First-principles data

AlCoCu2 [P4mm, #99]
functional: PBEsol
elastic constant C12: 173.1 GPa
elastic constant C13: 156.2 GPa
elastic constant C33: 209.6 GPa
elastic constant C44: 123.6 GPa
maximum local spin moment: 0.233 μ_B
ħω_p (directional average): 4.385 eV